At the r2SCAN+rVV10 level, RbSr2PuBr8 (space group P2/m) shows a Pu–Br nearest-neighbor distance of 2.86 Å, a Sr–Br nearest-neighbor distance of 2.99 Å and a Rb–Br nearest-neighbor distance of 3.23 Å.
At the r²SCAN level, Mg2 P1 Se1 (space group Cm, no. 8) shows a ΔHf of -0.99 eV per atom.
According to r²SCAN, F1 Hf1 O4 V1 (space group C2/m, no. 12) has a V/N of 13.3 A^3/atom.
According to r2SCAN+rVV10, Al2 Br8 Li1 Tl1 (space group P-3, no. 147) has a highest pure quadrupole resonance frequency of aluminum of 0.117 MHz.